Simulation summary

ZrSnP2Cl2, sheet
functional: r2SCAN meta-GGA
remark: doubtful
electron affinity (EA): 5.29 eV